Calculated properties

Calculations on dissociation of cyclic CH(SiCl)CHCHCHCH* into (Cp)* + SiCl* on Si-terminated Mo5Si3(110) with rev-vdW-DF2 yield a length of the breaking Si-C bond in the transition state of 2.76 angstrom, an absolute value of the transition-state imaginary frequency, frozen slab of 136 cm-1, a net Bader charge of the adsorbate at the transition state of -1.11 e and a ZPE correction to the forward barrier of -0.05 eV.